Simulation summary

In₄AlGaP₂Sb₄ (P1) by MS2 (remark: doubtful: it includes the strain energy of another functional's geometry) → ΔHf -0.16 eV atom⁻¹
Ru2PtAg (Pmmm) by r2SCAN-L → ΔHf 0.38 eV atom⁻¹
Ca₂MgSe₃ (Cc) by r2SCAN-L → ΔHf -1.72 eV atom⁻¹
W₄GaC₂As (P6̄m2) by PBEsol → ΔHf 0.07 eV atom⁻¹
TaPd₆Al (P4/mmm) by TM → ΔHf -0.58 eV atom⁻¹
YPd₂AgGa₂ (P3̄m1) by PET-OMat-S (machine-learned potential) → ΔHf -0.64 eV atom⁻¹
InAl₃As₂Sb₂ (Cm) by LDA → ΔHf -0.25 eV atom⁻¹
Sr₂NiI₆ (C2/m) by rVV10 → ΔHf -1.48 eV atom⁻¹
CdBeSSe (P3m1) by PBEsol → ΔHf -0.67 eV atom⁻¹
CoCuGa₂ (I4̄m2) by SCAN+rVV10 → ΔHf -0.12 eV atom⁻¹
YGe₂ (I4/mmm) by r2SCAN → ΔHf -0.45 eV atom⁻¹
Bi2STeSe (P2/m) by rVV10 → ΔHf -0.38 eV atom⁻¹
CsRbLi₂Zn₂S₄ (C2) by PET-OMat-S (machine-learned potential) → ΔHf -1.11 eV atom⁻¹
In₄AuSb₅ (Imm2) by HSE06 → ΔHf -0.09 eV atom⁻¹
Cd2SnPbPSb3 (P1) by HSE06 → ΔHf -0.04 eV atom⁻¹
KBiS2 (P-3m1) by SCAN → ΔHf -0.88 eV atom⁻¹
TaMo₂ (Cmmm) by LAK (remark: doubtful: it includes the strain energy of another functional's geometry) → ΔHf -0.13 eV atom⁻¹
CrB-type vanadium monoboride by RPA@r2SCAN (remark: doubtful: it includes the strain energy of another functional's geometry) → ΔHf -0.83 eV atom⁻¹ [expt.: formation enthalpy = -138.49 kJ/mol, or -0.71768 eV/atom (298 K)]
NiAuAgIn (I4̄m2) by PBEsol → ΔHf -0.05 eV atom⁻¹
sodium thioantimonate (P4̄3m) by optB88-vdW → ΔHf -0.82 eV atom⁻¹
Mo3Rh (Fm-3m) by MS2 → ΔHf 0.22 eV atom⁻¹
Cs2SrMgI2Br4 (I4/mmm) by PBEsol → ΔHf -1.84 eV atom⁻¹
CsNaTeBr₄Cl₂ (C2) by r2SCAN → ΔHf -1.28 eV atom⁻¹
CoNi3 (R-3m) by PBEsol → ΔHf 0.00 eV atom⁻¹